First-principles data

CuScSn (P63mc, hexagonal) by DFT-r2SCAN → lowest zone-center optical phonon frequency (negative if imaginary) 99.52 1/cm
alpha-B (R-3m), +0.75% uniaxial strain along [11-20] by DFT-r2SCAN → lowest zone-center optical phonon frequency (negative if imaginary) 486.6 1/cm, orientation-averaged phonon thermal conductivity at 300 K 116.0 W/(m·K), lattice thermal conductivity perpendicular to the c axis at 300 K 87.94 W/(m·K), lattice contribution to the c-axis thermal conductivity at 300 K 172.1 W/(m·K), isotropic average of the lattice thermal conductivity tensor at 300 K in the absence of isotopic disorder 135.2 W/(m·K); vs experimental value: unstrained B (rhombohedral, R-3m): thermal conductivity = 27 W/(m K) (298 K); unstrained B (β, R-3m): thermal conductivity = 27.6 W/(m K) (300 K); unstrained B (β-rhombohedral, R-3m): thermal conductivity = 27.4 W/(m K) (298 K)
As3In7N3Sb (Imm2, orthorhombic), uniaxially strained by -0.8% along [001] by DFT-r2SCAN → lowest zone-center optical phonon frequency (negative if imaginary) 27.26 1/cm
ordered Mg0.75Zn0.25O (C2/m, monoclinic), biaxial ε_∥ = +1.5%, (100) plane by DFT-PBEsol → lowest zone-center optical phonon frequency (negative if imaginary) 145.9 1/cm, orientation-averaged phonon thermal conductivity at 300 K 10.82 W/(m·K), isotropic average of the lattice thermal conductivity tensor at 300 K in the absence of isotopic disorder 11.13 W/(m·K)
GePb3Si6 (R3m, rhombohedral), cell parameters taken from Sn3GeSi6 by PET-OMat-S (machine-learned potential) → lowest zone-center optical phonon frequency (negative if imaginary) 19.35 1/cm
As3Ba4BiO10 (P1, triclinic) by SevenNet-0+D3(BJ) (machine-learned potential) → lowest zone-center optical phonon frequency (negative if imaginary) 39.79 1/cm
AlAs2In3Sb2 (Cmm2, orthorhombic) by BEEF-vdW → lowest zone-center optical phonon frequency (negative if imaginary) 41.27 1/cm
CrGe2 (I4/mmm, tetragonal), cell parameters taken from CrSi2 by DFT-PBEsol → lowest zone-center optical phonon frequency (negative if imaginary) 255.0 1/cm
Cu8NiPt (P4/m, tetragonal), +1.6% biaxial strain parallel to (001), zero out-of-plane strain by DFT-PBEsol → lowest zone-center optical phonon frequency (negative if imaginary) 108.4 1/cm
ZrTiTe4 (P2/m), -1% uniaxial strain along [001] by HSE06+D3(BJ) → lowest zone-center optical phonon frequency (negative if imaginary) 68.92 1/cm
lithium zinc phosphate (I-4, tetragonal), [100] axis strained by +1%, remaining dimensions unchanged by DFT-PBEsol → lowest zone-center optical phonon frequency (negative if imaginary) 166.1 1/cm, ε_∞ (isotropic average) 2.741, n_∞ (orientational average) 1.655
HfLu2MgO6 (R-3, rhombohedral) by DFT-HSE06 → lowest zone-center optical phonon frequency (negative if imaginary) 112.0 1/cm
MoReS3Te (P3m1, trigonal), external pressure of 3 GPa by r2SCAN+D3(BJ) → lowest zone-center optical phonon frequency (negative if imaginary) 34.01 1/cm
O8Sr6Zr (Fm-3m, cubic), external pressure of 6 GPa by DFT-r2SCAN → lowest zone-center optical phonon frequency (negative if imaginary) 74.61 1/cm, orientation-averaged phonon thermal conductivity at 300 K 7.900 W/(m·K), isotropic average of the lattice thermal conductivity tensor at 300 K in the absence of isotopic disorder 7.932 W/(m·K)
D019 Co3W (P63/mmc, hexagonal), biaxial ε_∥ = +3%, (10-10) plane by DFT-r2SCAN → lowest zone-center optical phonon frequency (negative if imaginary) 79.97 1/cm
AsLaOTa (P4/nmm, tetragonal) by DFT-PBEsol → lowest zone-center optical phonon frequency (negative if imaginary) 64.79 1/cm